First-principles data

Q: What does r²SCAN give for a Zn atom (neighbours O at 1.87, 1.91 and 1.93 Å; nearest metal In at 3.05 Å; 1.96 Å from the defect) at an O vacancy holding one H (charge 0; as H on metal; the missing O was bonded to 1 In and 2 Ga; nearest metals In at 1.9 Å, Zn at 2.0 Å, In at 2.4 Å, In at 2.5 Å and Ga at 3.4 Å) in amorphous phase of In-Ga-Zn-O with 4:1:1 cation stoichiometry (remark: not checked against measurements; a learned potential made the glass; the structure isn't a minimum in HSE06; the isotropic part lacks core polarization; this form is never the stable one in HSE06)?
A: The a_iso(⁶⁷Zn) is 7.4 MHz, the ⁶⁷Zn hyperfine principal value (smallest in magnitude) is 0.7 MHz, the principal value of A(⁶⁷Zn) with the second-largest magnitude is 3.2 MHz and the ⁶⁷Zn hyperfine principal value (largest in magnitude) is 18.3 MHz.

Task: estimate the r2SCAN+rVV10//rev-vdW-DF2 result for (CH3)3CN ligand loss from Mo((CH3)3CN)(NH2)* to give Mo(NH2)* and (CH3)3CN* on the Mo/N-terminated β-Mo2N(001) surface (remark: the same calculation in rev-vdW-DF2 missed its lab check; the program warned about an electronic state).
Answer: barrier height from the adsorbed reactant to the transition state 1.64 eV

Q: What does PBEsol ΔSCF on r2SCAN+rVV10 geometries give for a C atom (in C5H7O; bonded to 2 C, and to Si of the surface) of reacted acetylacetone (enol) (split into C5H7O (on Si) and OH (on Si)) on bare Si(100) p(2×2) surface with tilted dimers (coverage 0.85 × 10¹⁴ cm⁻²) (remark: other products may be lower; less sure, as electrons probably drifted into a level that the hole pulls down)?
A: The binding energy E_b of the carbon 1s level with respect to the vacuum level of the surface without adsorbates (calibrated to one measured line) is 289.16 eV.

Q: What does ωB97X-D3(BJ) give for an intermediate of the gas-phase ligand exchange Hf(N(CH3)2)4 + AlH3 → HfH(N(CH3)2)3 + AlH2(N(CH3)2) (spin singlet, original and newly formed bonds coexisting)?
A: The entropy with respect to the infinitely separated reactants (298 K, 1 bar) is -174.1 J/(mol K), the r_Hf–Al (extra reactant–reactant bond) is 3.00 Å, the bond order (Mayer) of the additional Hf···Al bonding interaction between the reactants is 0.23 and the sum of Hirshfeld charges on the atoms of the first reactant is 0.17 e.

Task: estimate the RPBE//r2SCAN+rVV10 result for the reaction SiH3* + H* → SiH4(g) (recombinative desorption) at an adatom and the nearest rest atom (N-SiH3 and Ga-H) on otherwise hydrogen-terminated GaN(0001) 2×2 surface with nitrogen adatoms (cell cross-section 1.05 nm² parallel to the surface) (remark: not checked against measurements).
Answer: net reaction energy to the desorbed, separated products 2.75 eV, reaction energy with products still adsorbed 2.75 eV and E_des (product) 0.01 eV

Q: What does scalar-relativistic Hartree-Fock give for an isolated Zr⁰–Te⁰ atom pair (state: lowest found, energy reference: free atoms) (remark: not checked against measurements)?
A: The E_int at R = 0.8 Å is 618.5 eV, the E_int at R = 0.9 Å is 390.4 eV, the E_int at R = 1 Å is 258.3 eV, the E_int at R = 1.1 Å is 176.2 eV, the E_int at R = 1.2 Å is 121.5 eV and the E_int at R = 1.3 Å is 83.73 eV.

Task: estimate the r2SCAN + Boltzmann transport with a constant mean free path result for CsCl-type LaAg (crystal structure from r2SCAN) (remark: this method missed its lab check; the lattice has imaginary phonons at 295 K in one or more functionals).
Answer: weak-field ordinary Hall coefficient at 295 K 1.41 ×10⁻¹⁰ m³/C

Task: estimate the HISS result for V_O defect in the interface region of a-HfO2 on a-InGaZnO4 (6.7 Å into the amorphous InGaZnO4 from interface 2, total charge 0, reaction: the O vacancy + H2 → 2 H on its cations) (remark: one path at one site in one model; may include a change elsewhere in the stack; not checked against measurements).
Answer: apparent reaction barrier measured from the isolated neutral site and gaseous H2 1.42 eV